platinum silicide PtSi (space group Pnma, #62), freestanding nanowire (growth direction [010], diameter 1.35 nm), 34 atoms per repeat, as Pt17Si17
functional: PBEsol on rescaled r²SCAN geometries
remark: this method missed its lab check on elements' work functions
work function Φ: 4.87 eV

CN overlayer on RuAl(110) with both Al and Ru exposed, 1.01 nm² cell
functional: rev-vdW-DF2
remark: lies above a mixture of thinner and denser layers in rev-vdW-DF2
Φ(θ = 8.9 nm⁻²): 7.10 eV
mean atoms-in-molecules (Bader) net charge per adsorbate at 8.9 per square nanometre: -0.84 e

zirconium nitride ZrN (space group Fm-3m, #225), isolated 2.29 nm thick (100) slab, 10 atomic layers
functional: RPBE on rescaled r²SCAN geometries
remark: this method missed its lab check on elements' work functions
work function Φ: 2.13 eV

hafnium silicide HfSi2 (space group Cmcm, #63), freestanding nanowire (growth direction [100], diameter 1.3 nm), 30 atoms per repeat, as Hf10Si20
functional: RPBE on rescaled r²SCAN geometries
remark: this method missed its lab check on elements' work functions; partly reconstructed from the ideal cut
work function Φ: 4.21 eV

MoP (space group P-6m2), free-standing 1.12 nm thick (10-10) film, 8 atomic layers, unlike faces with the top one P-terminated, with 9.7 O atoms/nm² adsorbed in an ordered layer on the top face
functional: r2SCAN
remark: this method missed its lab check on elements' work functions
electron work function W, mean of the top and bottom sides: 5.51 eV

adlayer of acac on Al/Cu-terminated θ-CuAl2(101), 1.88 nm² cell, acac: acetylacetonate
functional: rev-vdW-DF2
Φ(θ = 0.5 nm⁻²): 3.90 eV
mean atoms-in-molecules (Bader) net charge per adsorbate at 0.5 per square nanometre: -1.01 e
Φ(θ = 1.1 nm⁻²): 3.44 eV
mean atoms-in-molecules (Bader) net charge per adsorbate at 1.1 per square nanometre: -1.03 e
Φ(θ = 1.6 nm⁻²): 3.10 eV
mean atoms-in-molecules (Bader) net charge per adsorbate at 1.6 per square nanometre: -1.05 e

initially bare Si-Co-Si-trilayer-terminated CoSi2(111) after adsorption of 3.6 N per nm², 1.10 nm² cell
functional: RPBE//r²SCAN+rVV10
remark: a rebuilt layer, which a real surface needn't reach; this coverage is unstable against its neighbours, or a lower structure was missed
work function Φ: 4.43 eV
modification-induced work function change, ΔΦ: -0.61 eV

niobium (110) surface, bare before adsorption, with 1.1 × 10¹⁴ I atoms/cm² adsorbed, 0.92 nm² cell
functional: r²SCAN+rVV10
remark: this method missed its lab check on level shifts
work function Φ: 4.42 eV
modification-induced work function change, ΔΦ: -0.27 eV

rhodium (100) surface, bare before adsorption, with 27.9 × 10¹⁴ H atoms/cm² adsorbed, 1.15 nm² cell
functional: RPBE//r²SCAN+rVV10
remark: r2SCAN+rVV10 missed its lab check on level shifts; r2SCAN+rVV10's magnetism here may be an artefact
work function Φ: 4.74 eV
modification-induced work function change, ΔΦ: -0.19 eV

Ti (space group P63/mmc), free-standing 0.46 nm thick (0001) film, 2 atomic layers
functional: r2SCAN
remark: this method missed its lab check on elements' work functions; magnetic here, unlike the bulk, perhaps spuriously
work function Φ: 4.01 eV

palladium (100) surface, bare before adsorption, with 19.8 × 10¹⁴ Cl atoms/cm² adsorbed, 1.21 nm² cell
functional: RPBE//r²SCAN+rVV10
remark: a rebuilt layer, which a real surface needn't reach; its electronic state is in doubt; r2SCAN+rVV10 missed its lab check on level shifts; r2SCAN+rVV10's magnetism here may be an artefact
work function Φ: 5.83 eV
modification-induced work function change, ΔΦ: 0.92 eV

an adlayer of tmeda on Al-terminated NiAl(100), 1.49 nm² cell, tmeda: tetramethylethylenediamine
functional: rev-vdW-DF2
remark: at best metastable in rev-vdW-DF2; a forced packing, past saturation
Φ(θ = 3.3 nm⁻²): 1.65 eV
mean atoms-in-molecules (Bader) net charge per adsorbate at 3.3 per square nanometre: -0.20 e

Re (space group P63/mmc, #194), freestanding nanowire (growth direction [0001], diameter 0.74 nm), 13 atoms per repeat
functional: RPBE on rescaled r²SCAN geometries
remark: this method missed its lab check on elements' work functions
work function Φ: 4.25 eV

tantalum arsenide TaAs (space group I41md, #109), isolated 0.59 nm thick (001) slab, 4 atomic layers, unlike faces with the top one Ta-terminated, with 8.4 N atoms/nm² adsorbed in an ordered layer on the top face
functional: PBEsol on rescaled r²SCAN geometries
remark: this method missed its lab check on elements' work functions
electron work function W, mean of the top and bottom sides: 5.81 eV

Al3Ir (space group P63/mmc), free-standing 0.43 nm diameter [2-1-10] nanowire, 4 atoms per repeat, as Al3Ir
functional: PBEsol on rescaled r²SCAN geometries
remark: this method missed its lab check on elements' work functions; run without spin, though it may be magnetic
work function Φ: 3.71 eV

aluminum (100) surface, bare before adsorption, with 12.6 × 10¹⁴ Br atoms/cm² adsorbed, 1.27 nm² cell
functional: RPBE//r²SCAN+rVV10
remark: a rebuilt layer, which a real surface needn't reach; r2SCAN+rVV10 missed its lab check on level shifts
work function Φ: 5.26 eV
modification-induced work function change, ΔΦ: 1.02 eV

tantalum nitride TaN (space group Fm-3m, #225), freestanding nanowire (growth direction [100], diameter 0.43 nm), 6 atoms per repeat, as Ta3N3
functional: PBEsol on rescaled r²SCAN geometries
remark: this method missed its lab check on elements' work functions
work function Φ: 3.80 eV

CoSi (space group P213), free-standing 0.62 nm thick (110) film, 12 atomic layers, both faces Si-terminated and cut 0.58 Å above the next Co/Si layer, with 3.7 Cl atoms/nm² adsorbed in an ordered layer on the top face
functional: PBEsol on rescaled r²SCAN geometries
remark: this method missed its lab check on elements' work functions
electron work function W, mean of the top and bottom sides: 4.79 eV

osmium silicide OsSi (space group Pm-3m, #221), isolated 1.25 nm thick (110) slab, 6 atomic layers
functional: r2SCAN
remark: this method missed its lab check on elements' work functions
work function Φ: 5.06 eV

tantalum carbide TaC (space group Fm-3m, #225), isolated 1.34 nm thick (100) slab, 6 atomic layers
functional: RPBE on rescaled r²SCAN geometries
remark: this method missed its lab check on elements' work functions
work function Φ: 3.48 eV